DFT results

compound  space group  functional  result
Cs₂Pt₃USe₆  #69  r2SCAN+rVV10  opposite-spin valence band edge below the VBM 0.39 eV; energy of the other spin channel's band edge above the conduction band minimum 0.62 eV
Nb₅Ru₆Al  #71  DFT-r2SCAN  number of 4d electrons per niobium atom in filled states 4.0; occupied Nb 4d band center relative to the Fermi level -3.32 eV; number of 4d electrons per ruthenium atom in filled states 7.3; occupied Ru 4d band center relative to the Fermi level -3.27 eV; number of 3p electrons per aluminum atom in filled states 2.2; occupied Al 3p band center relative to the Fermi level -3.97 eV